Calculated properties

vacant As site near the interface of Al$_2$O$_3$ with As-terminated GaAs(001), 0.7 Å into the GaAs from interface 1, the upper As-terminated (001) face of GaAs against Al$_2$O$_3$, site bonded to 2 Al + 2 Ga
functional: HSE06 hybrid DFT
remark: one site in one model; shallow levels aren't counted; includes a wider rearrangement of the stack; the defect moves or rebonds away from this site
equilibrium trap charge state with the Fermi level at E$_v$ of GaAs: 0.00 e
stable charge q at the GaAs conduction-band edge Fermi level position: -1 e